distorted form of the adsorbate-free c-TaN(100) surface, intact adsorbed GaMe3, adsorbate coverage of 0.65 per nm²; r²SCAN on r²SCAN+rVV10 geometries (remark: the thin slab distorts; the surface is metastable, as it has a lower form); work function with the adsorbate 3.11 eV
(2×2)-O_fcc/Ir(111) at θ_O = 0.25, intact adsorbed SiMe3(OH), adsorbate coverage of 0.98 per nm²; r²SCAN on r²SCAN+rVV10 geometries; work function with the adsorbate 4.66 eV
bare Ru(0001) slab, intact adsorbed PCl3, adsorbate coverage of 0.99 per nm²; r²SCAN on r²SCAN+rVV10 geometries (remark: at best metastable, as a reacted form is lower); work function with the adsorbate 4.76 eV
bare Pt(111), intact adsorbed OH, coverage 0.94 per nm²; r²SCAN on r²SCAN+rVV10 geometries; work function with the adsorbate 5.55 eV